DFT results

| compound | symmetry | case | method | remark | result |
|---|---|---|---|---|---|
| potassium hexafluorotechnetate(IV) | P3̄ | substitutional Na on the K site, 1 in 6 | r2SCAN meta-GGA | doubtful: the average over energy may be far from the value at the Fermi level itself, and can even change the other way | density of states within about 0.4 eV of the Fermi energy 0.920 states/eV per atom |
| ordered Si₀.₅Ge₀.₂₅Sn₀.₂₅ | R3̄m | - | HSEsol | - | density of states within about 0.4 eV of the Fermi energy 0.022 states/eV per atom |
| TiHf2NbO8 | P1 | neutral Hf vacancy (site 1 of 2), 36-atom cell, from the pure elements | HSE06 hybrid DFT | doubtful: it includes the strain energy of another functional's geometry | defect formation enthalpy ΔH_f 7.13 eV |
| Pt₃TeS₄Se | - | neutral S vacancy (site 2 of 2) in a sheet, 36-atom cell | HISS | - | calculated largest energy gap near the Fermi level 1.507 eV; calculated energy gap between occupied and unoccupied states 1.507 eV |
| BaBi3 | Pm-3m | Si substituting for Bi, 1 in 24 | DFT (PBEsol) | doubtful: the cell's symmetry or starting geometry may have kept it from a lower structure | ΔE_sub 1.40 eV |
| Sn₃PS₄F₃ | R3 | neutral H interstitial, 33-atom cell | r2SCAN meta-GGA | - | net spin magnetization integrated over the cell 1 Bohr magnetons; largest single-site spin moment (m_max) 0.176 Bohr magnetons |
| WPdSi | Pnma | - | optB86b-vdW | doubtful: it includes the strain energy of another functional's geometry | ΔE_f -0.18 eV per atom |
| Hf₅ZrRuS | P1 | - | DFT (PBEsol) | - | ΔE_f -0.44 eV per atom |
| LaScNi₂Sn₂ | P3̄m1 | (101̄0) surface, 7.6 Å film | HSE06 hybrid DFT | doubtful: it includes the strain energy of another functional's geometry | γ_surf 1.63 J/m^2 |
| LuO₂ | C2/m | substitutional Ti on the Lu site, 1 in 8 | r2SCAN+rVV10 | - | ΔE_sub 2.41 eV |
| RbLi₂InCl₆ | R3̄ | (112̄0) surface, 9.6 Å film | vdW-DF-C09 | - | ionization energy 7.21 eV |
| BiSO₃F | P2₁/m | (010) surface, 10.6 Å film | DFT (PBEsol) | - | calculated energy gap 2.81 eV |